Computed values

With DFT (PBEsol), we obtain for a Cd dopant on a Nb site (Cd_Nb) in monoclinic aluminum orthoniobate (25% Cd) a total spin moment per cell of 3 Bohr magnetons and a highest spin moment of any atom of 0.918 Bohr magnetons.
With hybrid DFT (HSE06), we obtain for a S dopant on an O site (S_O) (site 1 of 2) in Ba2CaRuO6 (No. 87) (8.33% S) (remark: not the ground state) a total spin moment per cell of 4 Bohr magnetons and a highest spin moment of any atom of 1.399 Bohr magnetons.
Calculations on a Mn dopant on a Sc site (Mn_Sc) (site 2 of 2) in Y3ScO6 (No. 148) (1 in 4) with DFT (r2SCAN) (remark: doubtful: two programs disagree under PBEsol) yield a total spin moment per cell of 2.001 Bohr magnetons and a highest spin moment of any atom of 1.924 Bohr magnetons.
Calculations on a neutral As vacancy (V_As) (site 3 of 4) in Al4B3P3As4 (No. 160) (56-atom cell) with hybrid DFT (HSE06) yield a total spin moment per cell of 1 Bohr magnetons and a highest spin moment of any atom of 0.084 Bohr magnetons.
Calculations on a Se dopant on an In site (Se_In) in indium pyrosilicate (No. 12) (1 in 6) with DFT (r2SCAN) yield a total spin moment per cell of 1 Bohr magnetons and a highest spin moment of any atom of 0.354 Bohr magnetons.
With vdW-DF2, we obtain for neutral antisite Ta on the Ge sublattice (Ta_Ge) (site 1 of 2) in YGe2TaO8 (No. 82) (24-atom cell) a total spin moment per cell of 1.001 Bohr magnetons and a highest spin moment of any atom of 0.317 Bohr magnetons.
Calculations on a neutral Br vacancy (V_Br) (next to 1 Br) in Cs2AuBr7 (No. 139) (30-atom cell) with r²SCAN+rVV10 yield a total spin moment per cell of 1 Bohr magnetons and a highest spin moment of any atom of 0.302 Bohr magnetons.
Calculations on an Er dopant on a Mg site (Er_Mg) in magnesium carbodiimide (No. 166) (1 in 16) with hybrid DFT (HSE06) yield a total spin moment per cell of 4 Bohr magnetons and a highest spin moment of any atom of 3.151 Bohr magnetons.
Calculations on a Pb dopant on an In site (Pb_In) (next to 1 As and 3 P) in In2Ga4PAs5 (No. 156) (1 in 8) with hybrid DFT (HSE06) (remark: doubtful) yield a total spin moment per cell of 0.000 Bohr magnetons and a highest spin moment of any atom of 0.000 Bohr magnetons.
Calculations on a C dopant on a B site (C_B) (4-fold site) in α-potassium octahydridotriborate (1 in 12) with DFT (PBEsol) yield a total spin moment per cell of 0.999 Bohr magnetons and a highest spin moment of any atom of 0.250 Bohr magnetons.
With DFT (r2SCAN), we obtain for a Ga dopant on a Nb site (Ga_Nb) (3-fold site) in Ba5Nb4O15 (No. 164) (1 in 4) a total spin moment per cell of 2 Bohr magnetons and a highest spin moment of any atom of 0.616 Bohr magnetons.
With r²SCAN+D3(BJ), we obtain for a neutral Ag vacancy (V_Ag) in K4AgAuP2 (No. 12) (32-atom cell) a total spin moment per cell of 1 Bohr magnetons and a highest spin moment of any atom of 0.222 Bohr magnetons.
With DD-PBE0, we obtain for a neutral N vacancy (V_N) (site 6 of 8) in In6GaAlN8 (No. 6) (32-atom cell) (remark: doubtful) a total spin moment per cell of 1 Bohr magnetons.
Calculations on C substituting for N (next to 1 Al and 2 Si) in SrAlSiN3 (P21) (1 in 24) with r²SCAN+D4 yield a total spin moment per cell of 1 Bohr magnetons and a highest spin moment of any atom of 0.413 Bohr magnetons.
Calculations on C substituting for O (site 1 of 2) in SrZrO3 (Pnma) (1 in 24) with DFT (PBEsol) yield a total spin moment per cell of 2 Bohr magnetons.
Calculations on a Ta dopant on a Hf site (Ta_Hf) in K2PbHfSe4 (No. 10) (1 in 4) with mTASK yield a total spin moment per cell of 1 Bohr magnetons and a highest spin moment of any atom of 0.880 Bohr magnetons.
Calculations on neutral H in an interstitial position (H_i) in CrAsSe (No. 198) (24-atom cell) with TASK yield a total spin moment per cell of 23.01 Bohr magnetons and a highest spin moment of any atom of 3.432 Bohr magnetons.
With AM05, we obtain for a Cl dopant on a S site (Cl_S) (site 3 of 3) in Ba6PtS5 (No. 12) (1 in 15) a total spin moment per cell of 1 Bohr magnetons and a highest spin moment of any atom of 0.015 Bohr magnetons.
Calculations on Pb substituting for In (6-fold site) in hexagonal ZnIn2S4 (P-3m1) (1 in 12) with DFT (LDA) (remark: doubtful) yield a total spin moment per cell of 0.333 Bohr magnetons and a highest spin moment of any atom of 0.074 Bohr magnetons.
With DFT (PBEsol), we obtain for a neutral P vacancy (V_P) in BaThP2O8 (No. 15) (48-atom cell) (remark: doubtful: the cell isn't fully relaxed) a total spin moment per cell of 1 Bohr magnetons and a highest spin moment of any atom of 0.273 Bohr magnetons.
With mTASK, we obtain for Ca substituting for Rb in Rb2HfF6 (P-3m1) (1 in 6) a total spin moment per cell of 0.996 Bohr magnetons and a highest spin moment of any atom of 0.265 Bohr magnetons.
Calculations on a P dopant on an O site (P_O) in Mg3ZnO4 (No. 215) (1 in 16) with DFT (r2SCAN) yield a total spin moment per cell of 0.999 Bohr magnetons and a highest spin moment of any atom of 0.333 Bohr magnetons.
With r²SCAN+rVV10, we obtain for neutral antisite Mg on the Cr sublattice (Mg_Cr) in MgCr2Te4 (No. 227) (28-atom cell) (remark: doubtful: the moment doesn't fit the electron count, so bands are partly filled on this k-mesh) a total spin moment per cell of 20.33 Bohr magnetons and a highest spin moment of any atom of 3.309 Bohr magnetons.
With DFT (r2SCAN), we obtain for a N dopant on an O site (N_O) (4-fold site) in KSbP2O8 (No. 148) (1 in 32) a total spin moment per cell of 1 Bohr magnetons and a highest spin moment of any atom of 0.567 Bohr magnetons.
With r²SCAN+rVV10, we obtain for a Pb dopant on an In site (Pb_In) in In2HfSiO7 (No. 8) (1 in 6) a total spin moment per cell of 1 Bohr magnetons and a highest spin moment of any atom of 0.259 Bohr magnetons.
With DFT (PBEsol), we obtain for Mg substituting for Ni in NiTa2O6 (P42/mnm) (1 in 4) a total spin moment per cell of 6 Bohr magnetons and a highest spin moment of any atom of 1.561 Bohr magnetons.
Calculations on Fe substituting for Ni (site 2 of 2) in alpha-NiMoO4 (C2/m) (1 in 4) with DFT (LDA) yield a total spin moment per cell of 10 Bohr magnetons and a highest spin moment of any atom of 3.621 Bohr magnetons.
With optB88-vdW, we obtain for a Ta dopant on a W site (Ta_W) (site 2 of 3) in W3MoSe3Te5 (No. 8) (1 in 6) (remark: doubtful) a total spin moment per cell of 0.001 Bohr magnetons and a highest spin moment of any atom of 0.000 Bohr magnetons.
With DSH, we obtain for an Au dopant on a Mg site (Au_Mg) (next to 2 S and 4 Se) in Mg5S4Se (No. 139) (1 in 25) (remark: doubtful) a total spin moment per cell of 0.500 Bohr magnetons and a highest spin moment of any atom of 0.135 Bohr magnetons.
With DFT (PBEsol), we obtain for a Mg dopant on a Sc site (Mg_Sc) (site 2 of 2) in Sc2PbHfO6 (No. 146) (1 in 8) (remark: doubtful) a total spin moment per cell of 0.468 Bohr magnetons and a highest spin moment of any atom of 0.045 Bohr magnetons.
Calculations on a Ce dopant on a Ta site (Ce_Ta) in B-ditantalum pentoxide (1 in 12) with AM05+U (remark: doubtful) yield a total spin moment per cell of 0.477 Bohr magnetons and a highest spin moment of any atom of 0.051 Bohr magnetons.
With DFT (LDA), we obtain for Au substituting for Zn (site 2 of 2) in Zn3Ta2O8 (C2/c) (1 in 6) a total spin moment per cell of 0.995 Bohr magnetons and a highest spin moment of any atom of 0.432 Bohr magnetons.